gas-phase reaction Pt(acac)2 → Pt(acac) + acac, acac: acetylacetonate by r2SCAN-D4//PBE0-D3(BJ) (remark: not checked against measurements) -> reaction enthalpy Δ_rH at T = 298 K 476.9 kJ/mol
gas-phase reaction Lu(NEt2)3 → LuH(NEt2)2 + EtN=CHMe by PBE0-D3(BJ) (remark: not checked against measurements) -> reaction enthalpy ΔH_r at T = 298 K 183.9 kJ/mol, ΔrS(298 K, 1 bar) 198 J/(mol K)
addition reaction Ta((CH₃)₃CN)(N(CH₃)₂)3(g) + NH₃(g) → Ta((CH₃)₃CNH)(N(CH₃)₂)3(NH₂)(g) by r2SCAN-D4//ωB97X-D3(BJ) (remark: not checked against measurements) -> enthalpy change of the reaction at 298 K -47.9 kJ/mol
gas-phase reaction Co(MeCp)(cod) + H2 → CoH(cod) + MeCpH, cod: 1,5-cyclooctadiene by ωB97M(2)//PBE0-D3(BJ) (remark: not checked against measurements; far from the other functionals; a ground state's spin is unsure) -> reaction enthalpy ΔH_r at T = 298 K 408.9 kJ/mol
the gas-phase reaction Al(dmap)Cl2 → Al(CH3)Cl2 + CH3N(CH3)CH2CHO, dmap: 1-dimethylamino-2-propoxide by PBE0-D3(BJ) (remark: not checked against measurements) -> reaction enthalpy Δ_rH at T = 298 K 300.9 kJ/mol, entropy change of the reaction at 298 K and 1 bar 223 J/(mol K)
gas-phase reaction ZnMe(OiPr) → ZnMe(OH) + propene by ωB97M-V//PBE0-D3(BJ) (remark: not checked against measurements) -> reaction enthalpy ΔH_r at T = 298 K 54.4 kJ/mol, Gibbs energy change on reaction at 298 K and 1 bar 2 kJ/mol, Gibbs energy change on reaction at 500 K and 1 bar -36 kJ/mol, Gibbs energy change on reaction at 700 K and 1 bar -73 kJ/mol
the gas-phase reaction PF3 + NH3 → PF2(NH2) + HF by CCSD(T)//PBE0-D3(BJ) (remark: not checked against measurements) -> reaction enthalpy ΔH_r at T = 298 K 48.3 kJ/mol
gas-phase reaction Ir(allyl)(cod) + H2 → IrH(cod) + propene, cod: 1,5-cyclooctadiene by CCSD(T)//PBE0-D3(BJ) (remark: not checked against measurements) -> reaction enthalpy ΔH_r at T = 298 K 120.8 kJ/mol